Relaxed structures from a DFT study of these cases:
- the reaction Y* + F* + Hacac(g) → Y(acac)* + HF(g) at the added Y atom (originally bonded to 6 F) on YF3(010) with one added YF3 unit
- the reaction Y(acac)* + 2 F* → YF2(acac)(g) at the added Y atom (originally bonded to 6 F) on YF3(010) with one added YF3 unit
- the reaction Y* + 3 F* → YF3(g) at the added Y atom (originally bonded to 6 F) on YF3(010) with one added YF3 unit
- the reaction Y* + 3 F* + Hacac(g) → YF2(acac)(g) + HF(g) at the added Y atom (originally bonded to 6 F) on YF3(010) with one added YF3 unit
- the etch reaction YF3(s) + Hacac(g) → YF2(acac)(g) + HF(g) of bulk YF3 (Pnma)
- the reaction Y* + F* + Sn(acac)2(g) → Y(acac)* + SnF(acac)(g) at the added Y atom (originally bonded to 6 F) on YF3(010) with one added YF3 unit
- the reaction Y* + 3 F* + Sn(acac)2(g) → YF2(acac)(g) + SnF(acac)(g) at the added Y atom (originally bonded to 6 F) on YF3(010) with one added YF3 unit
- the added Y atom (originally bonded to 6 F) carrying 1 acac (the surface has 1 F fewer) on YF3(010) with one added YF3 unit

They can include metastable forms and reference structures, such as a clean host or a free molecule. Learned potentials proposed many of the starting structures, and made any amorphous part.

A slab (C5F110H7O2Y37), relaxed in r2SCAN+rVV10 with the first 36 atoms held:
161
Lattice="13.0249 0 0 4.3416 12.7437 0 0 0 32.5" pbc="T T F"
F 1.567 1.014 6
F 5.909 1.014 6
F 10.25 1.014 6
F 4.946 4.2 6
F 9.287 4.2 6
F 13.629 4.2 6
F 5.909 7.386 6
F 10.25 7.386 6
F 14.592 7.386 6
F 4.946 10.572 6
F 9.287 10.572 6
F 13.629 10.572 6
F 3.89 0.137 7.216
F 8.231 0.137 7.216
F 12.573 0.137 7.216
F 2.623 3.323 7.216
F 6.965 3.323 7.216
F 11.306 3.323 7.216
F 3.889 6.509 7.216
F 8.231 6.509 7.216
F 12.573 6.509 7.216
F 6.965 9.695 7.216
F 11.306 9.695 7.216
F 15.648 9.695 7.216
Y 4.694 2.387 7.258
Y 9.035 2.386 7.258
Y 13.377 2.387 7.258
Y 6.161 5.572 7.258
Y 10.502 5.572 7.258
Y 14.844 5.572 7.258
Y 4.694 8.758 7.258
Y 9.035 8.758 7.258
Y 13.377 8.758 7.258
Y 6.161 11.944 7.258
Y 10.502 11.944 7.258
Y 14.844 11.944 7.258
F 1.614 1.055 8.562
F 5.966 1.062 8.575
F 10.301 1.058 8.572
F 4.898 4.249 8.572
F 9.239 4.239 8.584
F 13.577 4.243 8.572
F 5.965 7.424 8.578
F 10.301 7.43 8.571
F 14.64 7.424 8.57
F 4.893 10.615 8.567
F 9.237 10.615 8.571
F 13.575 10.617 8.57
F 8.168 2.146 9.415
F 12.502 2.137 9.389
F 3.81 2.156 9.37
F 2.698 5.326 9.391
F 7.037 5.32 9.413
F 11.378 5.333 9.387
F 3.816 8.504 9.377
F 8.171 8.512 9.401
F 12.503 8.515 9.385
F 7.036 11.696 9.381
F 11.374 11.704 9.399
F 15.72 11.699 9.382
Y 2.445 0.831 10.649
Y 6.817 0.842 10.699
Y 11.138 0.827 10.688
F 6.13 3.044 10.697
F 10.485 3.046 10.706
F 1.79 3.052 10.685
Y 4.074 4.039 10.683
Y 8.395 4.011 10.738
Y 12.724 4.017 10.681
F 4.722 6.232 10.689
F 9.054 6.238 10.713
F 13.403 6.227 10.688
Y 2.457 7.198 10.678
Y 6.812 7.194 10.709
Y 11.143 7.211 10.68
F 6.136 9.411 10.673
F 10.489 9.434 10.689
F 14.821 9.411 10.672
Y 4.052 10.375 10.667
Y 8.4 10.395 10.685
Y 12.737 10.391 10.681
F 4.721 12.597 10.686
F 9.067 12.608 10.683
F 13.403 12.603 10.677
F 3.832 2.123 11.893
F 8.138 2.141 12.036
F 12.523 2.12 11.969
F 2.704 5.323 11.986
F 7.021 5.315 12.017
F 11.353 5.34 11.965
F 3.822 8.492 11.959
F 8.156 8.544 11.99
F 12.523 8.509 11.967
F 7.036 11.706 11.966
F 11.398 11.717 11.998
F 15.72 11.672 11.953
F 5.942 1.041 12.837
F 10.303 1.027 12.792
F 1.695 1.091 12.798
F 13.538 4.256 12.789
F 5.96 7.423 12.82
F 14.663 7.428 12.8
F 10.321 7.482 12.785
F 4.905 10.585 12.769
F 9.263 10.644 12.808
F 13.581 10.609 12.788
F 4.898 4.19 12.875
F 9.218 4.237 12.852
F 12.664 0.089 14.04
Y 4.48 2.28 13.999
Y 13.35 2.374 14.096
F 2.534 3.327 14.072
F 11.324 3.327 14.13
Y 10.496 5.612 14.094
Y 14.814 5.575 14.105
F 12.586 6.516 14.139
F 8.25 6.584 14.114
Y 4.677 8.752 14.092
Y 9.042 8.788 14.116
Y 13.382 8.758 14.104
F 11.335 9.734 14.138
F 15.641 9.666 14.12
Y 6.143 11.929 14.086
Y 10.561 11.943 14.124
Y 14.894 11.91 14.088
F 3.905 0.074 14.178
F 8.281 0.098 14.215
Y 6.197 5.596 14.234
F 3.905 6.418 14.235
F 6.989 9.752 14.167
Y 9.133 2.366 14.258
F 6.987 3.329 14.329
F 10.545 0.953 15.312
F 4.904 10.579 15.342
F 1.593 1.024 15.353
F 5.846 1.166 15.427
F 13.625 4.187 15.374
F 9.413 4.291 15.412
F 10.286 7.441 15.354
F 14.593 7.387 15.372
F 5.883 7.508 15.372
F 13.667 10.55 15.371
F 9.356 10.6 15.398
F 4.804 3.879 15.465
F 8.303 2.003 16.27
F 6.853 5.143 16.278
Y 6.538 3.068 16.751
O 4.697 2.249 17.712
H 2.186 2.171 18.444
H 2.883 0.583 18.669
C 4.257 2.181 18.903
O 6.929 3.308 18.895
C 2.884 1.602 19.061
C 4.98 2.603 20.029
C 6.273 3.131 19.975
H 2.545 1.595 20.094
H 4.515 2.497 20.998
C 6.976 3.525 21.238
H 7.27 4.574 21.169
H 7.898 2.945 21.324
H 6.366 3.372 22.125

A slab (C5F110H7O2Y37), relaxed in r2SCAN+rVV10 with the first 36 atoms held:
161
Lattice="13.0249 0 0 4.3416 12.7437 0 0 0 32.5" pbc="T T F"
F 1.567 1.014 6
F 5.909 1.014 6
F 10.25 1.014 6
F 4.946 4.2 6
F 9.287 4.2 6
F 13.629 4.2 6
F 5.909 7.386 6
F 10.25 7.386 6
F 14.592 7.386 6
F 4.946 10.572 6
F 9.287 10.572 6
F 13.629 10.572 6
F 3.89 0.137 7.216
F 8.231 0.137 7.216
F 12.573 0.137 7.216
F 2.623 3.323 7.216
F 6.965 3.323 7.216
F 11.306 3.323 7.216
F 3.889 6.509 7.216
F 8.231 6.509 7.216
F 12.573 6.509 7.216
F 6.965 9.695 7.216
F 11.306 9.695 7.216
F 15.648 9.695 7.216
Y 4.694 2.387 7.258
Y 9.035 2.386 7.258
Y 13.377 2.387 7.258
Y 6.161 5.572 7.258
Y 10.502 5.572 7.258
Y 14.844 5.572 7.258
Y 4.694 8.758 7.258
Y 9.035 8.758 7.258
Y 13.377 8.758 7.258
Y 6.161 11.944 7.258
Y 10.502 11.944 7.258
Y 14.844 11.944 7.258
F 1.614 1.055 8.562
F 5.966 1.062 8.575
F 10.301 1.058 8.572
F 4.898 4.249 8.572
F 9.239 4.239 8.584
F 13.576 4.243 8.572
F 5.965 7.424 8.578
F 10.301 7.43 8.571
F 14.64 7.424 8.57
F 4.893 10.615 8.567
F 9.237 10.615 8.571
F 13.575 10.617 8.57
F 8.168 2.146 9.415
F 12.502 2.137 9.389
F 3.81 2.157 9.37
F 2.698 5.325 9.391
F 7.038 5.32 9.413
F 11.377 5.333 9.387
F 3.816 8.504 9.377
F 8.171 8.512 9.401
F 12.503 8.514 9.385
F 7.037 11.697 9.381
F 11.374 11.704 9.399
F 15.72 11.699 9.381
Y 2.445 0.831 10.649
Y 6.817 0.842 10.699
Y 11.139 0.827 10.687
F 6.131 3.045 10.698
F 10.485 3.045 10.706
F 1.79 3.052 10.685
Y 4.074 4.039 10.684
Y 8.395 4.011 10.737
Y 12.724 4.016 10.682
F 4.723 6.232 10.69
F 9.054 6.238 10.713
F 13.403 6.227 10.689
Y 2.456 7.198 10.678
Y 6.813 7.194 10.709
Y 11.143 7.211 10.68
F 6.136 9.41 10.672
F 10.489 9.434 10.689
F 14.821 9.41 10.671
Y 4.052 10.375 10.666
Y 8.401 10.395 10.685
Y 12.737 10.391 10.681
F 4.722 12.596 10.686
F 9.068 12.608 10.683
F 13.403 12.603 10.676
F 3.833 2.124 11.893
F 8.138 2.141 12.036
F 12.524 2.12 11.97
F 2.705 5.323 11.987
F 7.02 5.314 12.017
F 11.353 5.34 11.965
F 3.821 8.491 11.959
F 8.156 8.545 11.99
F 12.523 8.507 11.967
F 7.037 11.706 11.965
F 11.399 11.718 11.998
F 15.72 11.671 11.953
F 5.944 1.041 12.839
F 10.304 1.027 12.79
F 1.695 1.09 12.796
F 13.538 4.256 12.789
F 5.96 7.424 12.82
F 14.663 7.426 12.8
F 10.321 7.482 12.785
F 4.905 10.583 12.767
F 9.264 10.644 12.808
F 13.582 10.608 12.788
F 4.897 4.19 12.882
F 9.217 4.238 12.851
F 12.665 0.088 14.038
Y 4.481 2.279 14.001
Y 13.351 2.373 14.096
F 2.535 3.326 14.071
F 11.324 3.328 14.129
Y 10.496 5.612 14.095
Y 14.815 5.574 14.105
F 12.586 6.515 14.139
F 8.249 6.584 14.113
Y 4.676 8.752 14.092
Y 9.042 8.789 14.116
Y 13.381 8.757 14.104
F 11.335 9.733 14.137
F 15.641 9.666 14.119
Y 6.143 11.928 14.084
Y 10.563 11.943 14.126
Y 14.894 11.909 14.088
F 3.906 0.072 14.177
F 8.283 0.096 14.213
Y 6.198 5.597 14.232
F 3.906 6.415 14.237
F 6.99 9.752 14.167
Y 9.134 2.366 14.256
F 6.986 3.329 14.331
F 10.55 0.954 15.309
F 4.904 10.578 15.34
F 1.594 1.022 15.35
F 5.843 1.163 15.433
F 13.625 4.186 15.373
F 9.41 4.291 15.411
F 10.286 7.441 15.354
F 14.595 7.387 15.372
F 5.883 7.509 15.372
F 13.667 10.548 15.371
F 9.356 10.6 15.398
F 4.798 3.858 15.483
F 8.308 1.996 16.265
F 6.847 5.145 16.275
Y 6.55 3.068 16.754
O 4.763 2.232 17.785
H 2.301 2.066 18.669
H 3.045 0.485 18.76
O 7.022 3.323 18.883
C 4.397 2.1 18.997
C 3.049 1.481 19.208
C 6.439 3.077 19.991
C 5.174 2.491 20.097
H 2.776 1.41 20.258
H 4.77 2.331 21.086
H 8.167 2.957 21.215
C 7.196 3.458 21.226
H 7.396 4.531 21.2
H 6.663 3.209 22.14

A slab (C5F110H7O2Y37), relaxed in r2SCAN+rVV10 with the first 36 atoms held:
161
Lattice="13.0249 0 0 4.3416 12.7437 0 0 0 32.5" pbc="T T F"
F 1.567 1.014 6
F 5.909 1.014 6
F 10.25 1.014 6
F 4.946 4.2 6
F 9.287 4.2 6
F 13.629 4.2 6
F 5.909 7.386 6
F 10.25 7.386 6
F 14.592 7.386 6
F 4.946 10.572 6
F 9.287 10.572 6
F 13.629 10.572 6
F 3.89 0.137 7.216
F 8.231 0.137 7.216
F 12.573 0.137 7.216
F 2.623 3.323 7.216
F 6.965 3.323 7.216
F 11.306 3.323 7.216
F 3.889 6.509 7.216
F 8.231 6.509 7.216
F 12.573 6.509 7.216
F 6.965 9.695 7.216
F 11.306 9.695 7.216
F 15.648 9.695 7.216
Y 4.694 2.387 7.258
Y 9.035 2.386 7.258
Y 13.377 2.387 7.258
Y 6.161 5.572 7.258
Y 10.502 5.572 7.258
Y 14.844 5.572 7.258
Y 4.694 8.758 7.258
Y 9.035 8.758 7.258
Y 13.377 8.758 7.258
Y 6.161 11.944 7.258
Y 10.502 11.944 7.258
Y 14.844 11.944 7.258
F 1.614 1.055 8.562
F 5.966 1.062 8.575
F 10.301 1.058 8.572
F 4.898 4.249 8.572
F 9.239 4.239 8.584
F 13.577 4.243 8.572
F 5.965 7.424 8.578
F 10.301 7.43 8.571
F 14.64 7.424 8.57
F 4.894 10.615 8.567
F 9.237 10.615 8.571
F 13.575 10.616 8.57
F 8.168 2.146 9.415
F 12.502 2.137 9.389
F 3.81 2.156 9.37
F 2.699 5.326 9.391
F 7.038 5.321 9.413
F 11.378 5.333 9.387
F 3.816 8.504 9.377
F 8.171 8.512 9.401
F 12.503 8.514 9.385
F 7.037 11.697 9.381
F 11.374 11.704 9.399
F 15.721 11.699 9.382
Y 2.445 0.831 10.649
Y 6.817 0.842 10.698
Y 11.139 0.827 10.687
F 6.13 3.044 10.697
F 10.485 3.046 10.706
F 1.791 3.052 10.684
Y 4.074 4.04 10.684
Y 8.395 4.011 10.737
Y 12.724 4.016 10.682
F 4.723 6.232 10.689
F 9.054 6.238 10.713
F 13.403 6.227 10.689
Y 2.456 7.199 10.678
Y 6.813 7.194 10.709
Y 11.143 7.211 10.68
F 6.136 9.411 10.673
F 10.489 9.434 10.689
F 14.821 9.411 10.672
Y 4.052 10.375 10.666
Y 8.401 10.395 10.686
Y 12.737 10.391 10.681
F 4.722 12.596 10.686
F 9.068 12.609 10.682
F 13.403 12.603 10.676
F 3.833 2.124 11.893
F 8.138 2.141 12.035
F 12.524 2.12 11.969
F 2.705 5.323 11.987
F 7.02 5.314 12.016
F 11.353 5.34 11.965
F 3.822 8.492 11.959
F 8.157 8.544 11.99
F 12.523 8.508 11.966
F 7.037 11.707 11.966
F 11.399 11.718 11.997
F 15.721 11.672 11.953
F 5.943 1.04 12.839
F 10.303 1.026 12.79
F 1.696 1.092 12.798
F 13.538 4.256 12.789
F 5.96 7.423 12.819
F 14.664 7.428 12.8
F 10.321 7.482 12.785
F 4.906 10.585 12.768
F 9.264 10.644 12.809
F 13.582 10.608 12.788
F 4.897 4.189 12.88
F 9.217 4.238 12.851
F 12.667 0.088 14.039
Y 4.48 2.279 14
Y 13.351 2.374 14.096
F 2.534 3.328 14.072
F 11.324 3.328 14.128
Y 10.496 5.612 14.094
Y 14.814 5.575 14.105
F 12.586 6.516 14.139
F 8.25 6.584 14.112
Y 4.678 8.753 14.092
Y 9.043 8.788 14.116
Y 13.382 8.758 14.104
F 11.336 9.734 14.138
F 15.643 9.667 14.119
Y 6.144 11.929 14.086
Y 10.562 11.943 14.126
Y 14.895 11.909 14.088
F 3.906 0.072 14.179
F 8.282 0.097 14.214
Y 6.197 5.596 14.232
F 3.906 6.415 14.237
F 6.989 9.752 14.167
Y 9.133 2.366 14.257
F 6.987 3.329 14.331
F 10.55 0.955 15.309
F 4.905 10.578 15.342
F 1.594 1.026 15.352
F 5.843 1.167 15.432
F 13.623 4.188 15.373
F 9.412 4.291 15.411
F 10.286 7.441 15.354
F 14.594 7.387 15.372
F 5.884 7.51 15.371
F 13.668 10.549 15.37
F 9.357 10.6 15.398
F 4.8 3.864 15.478
F 8.308 1.998 16.266
F 6.85 5.144 16.274
Y 6.548 3.068 16.752
O 4.75 2.239 17.774
H 2.268 2.131 18.618
H 2.988 0.543 18.76
O 7.001 3.334 18.883
C 4.358 2.148 18.981
C 2.999 1.55 19.183
C 6.393 3.129 19.986
C 5.116 2.566 20.083
H 2.707 1.509 20.23
H 4.69 2.443 21.068
C 7.134 3.532 21.224
H 7.394 4.589 21.153
H 8.074 2.979 21.269
H 6.563 3.355 22.133

A slab (C5F110H7O2Y37), relaxed in r2SCAN+rVV10 with the first 36 atoms held:
161
Lattice="13.0249 0 0 4.3416 12.7437 0 0 0 32.5" pbc="T T F"
F 1.567 1.014 6
F 5.909 1.014 6
F 10.25 1.014 6
F 4.946 4.2 6
F 9.287 4.2 6
F 13.629 4.2 6
F 5.909 7.386 6
F 10.25 7.386 6
F 14.592 7.386 6
F 4.946 10.572 6
F 9.287 10.572 6
F 13.629 10.572 6
F 3.89 0.137 7.216
F 8.231 0.137 7.216
F 12.573 0.137 7.216
F 2.623 3.323 7.216
F 6.965 3.323 7.216
F 11.306 3.323 7.216
F 3.889 6.509 7.216
F 8.231 6.509 7.216
F 12.573 6.509 7.216
F 6.965 9.695 7.216
F 11.306 9.695 7.216
F 15.648 9.695 7.216
Y 4.694 2.387 7.258
Y 9.035 2.386 7.258
Y 13.377 2.387 7.258
Y 6.161 5.572 7.258
Y 10.502 5.572 7.258
Y 14.844 5.572 7.258
Y 4.694 8.758 7.258
Y 9.035 8.758 7.258
Y 13.377 8.758 7.258
Y 6.161 11.944 7.258
Y 10.502 11.944 7.258
Y 14.844 11.944 7.258
F 1.615 1.056 8.565
F 5.967 1.066 8.575
F 10.297 1.058 8.573
F 4.898 4.246 8.576
F 9.238 4.237 8.586
F 13.578 4.243 8.569
F 5.964 7.422 8.576
F 10.301 7.43 8.569
F 14.642 7.424 8.569
F 4.889 10.617 8.566
F 9.235 10.615 8.569
F 13.574 10.619 8.566
F 8.17 2.146 9.428
F 12.495 2.137 9.387
F 3.815 2.151 9.386
F 2.703 5.322 9.393
F 7.039 5.32 9.418
F 11.381 5.331 9.379
F 3.82 8.504 9.376
F 8.168 8.509 9.394
F 12.504 8.515 9.376
F 7.03 11.695 9.382
F 11.374 11.713 9.396
F 15.714 11.704 9.386
Y 2.444 0.831 10.662
Y 11.129 0.835 10.697
Y 6.8 0.857 10.711
F 1.784 3.048 10.678
F 10.48 3.05 10.711
F 6.133 3.054 10.691
Y 4.073 4.022 10.704
Y 8.398 4.007 10.746
Y 12.73 4.012 10.674
F 4.727 6.226 10.704
F 9.055 6.232 10.707
F 13.403 6.227 10.683
Y 2.464 7.194 10.672
Y 6.811 7.195 10.697
Y 11.148 7.209 10.666
F 6.136 9.411 10.669
F 10.485 9.429 10.679
F 14.824 9.413 10.665
Y 4.048 10.384 10.665
Y 8.393 10.396 10.677
Y 12.738 10.395 10.669
F 4.718 12.597 10.687
F 9.058 12.606 10.675
F 13.401 12.612 10.69
F 3.79 2.123 11.938
F 11.348 5.325 11.946
F 3.828 8.498 11.949
F 12.525 2.123 11.967
F 2.698 5.315 11.983
F 7.028 5.326 12.03
F 8.158 8.534 11.98
F 12.521 8.507 11.951
F 7.033 11.701 11.973
F 11.394 11.717 11.974
F 15.716 11.686 11.958
F 8.113 2.158 12.068
F 5.892 1.049 12.828
F 1.676 1.078 12.808
F 10.31 1.067 12.813
F 13.528 4.257 12.784
F 5.975 7.435 12.823
F 14.667 7.438 12.782
F 10.311 7.454 12.766
F 4.903 10.586 12.773
F 9.255 10.633 12.786
F 13.579 10.611 12.774
F 4.915 4.152 12.875
F 9.205 4.241 12.883
F 12.639 0.086 14.061
Y 4.404 2.256 14.111
Y 13.342 2.375 14.1
F 11.31 3.315 14.138
F 2.516 3.36 14.084
Y 10.543 5.598 14.072
Y 14.812 5.584 14.093
F 3.88 6.489 14.149
F 12.611 6.52 14.099
Y 4.656 8.75 14.079
Y 9.063 8.788 14.088
Y 13.392 8.763 14.086
F 11.341 9.706 14.089
F 15.634 9.68 14.111
Y 6.14 11.922 14.1
Y 10.591 11.919 14.079
Y 14.872 11.933 14.085
F 3.908 0.042 14.201
F 8.332 0.09 14.175
Y 6.199 5.608 14.192
F 8.248 6.595 14.184
F 6.996 9.722 14.185
Y 9.119 2.385 14.328
F 7.006 3.397 14.438
F 1.572 1.021 15.335
F 6.107 1.004 15.32
F 10.36 7.443 15.321
F 10.505 0.962 15.357
F 4.901 4.227 15.375
F 13.586 4.212 15.355
F 9.461 4.35 15.445
F 14.593 7.395 15.367
F 5.826 7.454 15.392
F 4.91 10.555 15.351
F 9.39 10.566 15.38
F 13.648 10.551 15.36
F 4.24 2.132 16.341
F 8.247 2.134 16.364
Y 6.275 2.89 16.673
O 6.928 5.078 16.745
H 8.909 6.914 16.807
H 7.316 7.669 16.905
C 8.038 7.058 17.449
C 7.436 5.724 17.734
H 8.35 7.568 18.357
O 6.382 3.172 18.819
C 7.464 5.26 19.057
C 6.941 4.062 19.546
H 7.915 5.92 19.785
C 7.023 3.781 21.017
H 6.554 2.827 21.243
H 8.068 3.757 21.334
H 6.535 4.574 21.585
